compound; space group; system; functional; remark; result
Ca6Pt5Ag; Cmmm; (010) surface, 22.0 Å film; r2SCAN; doubtful: the k-mesh, or the interpolation on it, may be too coarse; D(E) averaged from about 0.2 eV below to about 0.2 eV above EF 0.178 states/eV per atom
TaNb₂Mo₃; Cmm2; (100) facet, 9.6 Å thin film; r2SCAN+SOC; -; D(E) averaged from about 0.2 eV below to about 0.2 eV above EF 1.016 states/eV per atom
SrRhGa₃; I4mm; (100) facet, 8.7 Å thin film; PBEsol; -; D(E) averaged from about 0.2 eV below to about 0.2 eV above EF 0.631 states/eV per atom
Ca₃Ag₂; P4/mbm; (100) facet, 4.0 Å thin film; r2SCAN; doubtful; D(E) averaged from about 0.2 eV below to about 0.2 eV above EF 0.781 states/eV per atom
Ru3RhAl4; P4/mmm; (110) surface, 10.5 Å film; rev-vdW-DF2; -; D(E) averaged from about 0.2 eV below to about 0.2 eV above EF 0.786 states/eV per atom
AuAsTe; C2/m; (001) facet, 13.1 Å thin film; LDA; -; D(E) averaged from about 0.2 eV below to about 0.2 eV above EF 0.133 states/eV per atom
CaFeCoC₂; I4̄m2; (100) facet, 8.5 Å thin film; PBEsol; -; D(E) averaged from about 0.2 eV below to about 0.2 eV above EF 0.482 states/eV per atom
Nb2CuSi2; Immm; (100) surface, 3.7 Å film; r2SCAN; -; D(E) averaged from about 0.2 eV below to about 0.2 eV above EF 0.947 states/eV per atom
YCu₂Ga₂; P4/nmm; (100) facet, 8.1 Å thin film; HSE06; doubtful; D(E) averaged from about 0.2 eV below to about 0.2 eV above EF 0.354 states/eV per atom
TaMo; P4/nmm; -; vdW-DF3-opt1; -; D(E) averaged from about 0.2 eV below to about 0.2 eV above EF 0.658 states/eV per atom
Mg₈La; -; film with its surfaces parallel to the (110) planes, film thickness ~14 Å, {100}-oriented with respect to the parent cubic axes; HSE06; -; D(E) averaged from about 0.2 eV below to about 0.2 eV above EF 0.518 states/eV per atom
Ti₃MoC₄; C2/m; (010) facet, 4.6 Å thin film; r2SCAN; -; D(E) averaged from about 0.2 eV below to about 0.2 eV above EF 0.494 states/eV per atom
Mg₄ZrAg₅; P4/mmm; -; PBEsol; -; "D(E) averaged from about 0.2 eV below to about 0.2 eV above EF 0.457 states/eV per atom; Hill shear modulus 23.08 GPa; polycrystalline Young's modulus (Hill) 63.11 GPa; second-order elastic constant C11 85.32 GPa; second-order elastic constant C12 75.38 GPa; second-order elastic constant C13 75.98 GPa"
dicopper tin trisulfide; Imm2; (010) facet, 11.4 Å thin film; PBEsol; -; D(E) averaged from about 0.2 eV below to about 0.2 eV above EF 0.039 states/eV per atom
CoSeS; P3m1; -; r2SCAN+rVV10; -; "D(E) averaged from about 0.2 eV below to about 0.2 eV above EF 0.580 states/eV per atom; mean carrier speed at the Fermi energy 4.194 10⁵ m/s"
Zr₄PtZn; C2/m; (100) facet, 10.9 Å thin film; PBEsol; -; D(E) averaged from about 0.2 eV below to about 0.2 eV above EF 1.204 states/eV per atom